amorphous oxide of In and Ga in the atomic ratio 1:2, O atom (bonded to 3 Ga; to 1 In and 2 Ga without the defect; 1.74 Å from the defect) at interstitial H (charge -1; as a hydroxyl; nearest metals Ga at 2.4 Å, In at 2.7 Å, Ga at 2.8 Å, Ga at 3.1 Å and Ga at 3.2 Å) | HSE06 on r2SCAN geometries (remark: such values missed their lab check; a learned potential made the glass; metals trap two of the electrons, and in HSE06 such forms are almost never as stable as charge +1; includes a lasting rearrangement of the glass) | quadrupole coupling C_Q of ¹⁷O: 4.20 MHz
amorphous oxide of Ga and Zn in the atomic ratio 1:5, O atom (bonded to 4 Zn; 3.03 Å from the defect) at interstitial H (charge +1; as a hydroxyl; nearest metals Zn at 2.4 Å, Zn at 2.4 Å, Zn at 2.5 Å, Zn at 2.5 Å and Zn at 2.7 Å) | HSE06 on r2SCAN geometries (remark: such values missed their lab check; a learned potential made the glass) | quadrupole coupling C_Q of ¹⁷O: 2.62 MHz